[r2SCAN] orthorhombic Y₂Pd₅Ga₄ (space group #69): electric field gradient Vzz at Y = 3.19 ×10²¹ V/m², yttrium electric field gradient (EFG) asymmetry parameter = 0.79, electric field gradient Vzz at Ga = -8.87 ×10²¹ V/m², gallium electric field gradient (EFG) asymmetry parameter = 0.47, modulus of the gallium nuclear quadrupole coupling e²Qq/h = 36.7 MHz, maximum gallium nuclear quadrupole resonance (NQR) frequency = 19.0 MHz